Calculated properties

Si vacancy near the interface of SiO2 on 4H-SiC(11-20), 3.8 Å into the 4H-SiC from interface 2, at a site bonded to 4 C; HSE06 (remark: one site in one model; the defect moves or rebonds away from this site; this method missed its lab check); isotropic C-13 hyperfine coupling of the atom with the most spin (charge state +1) 119.1 MHz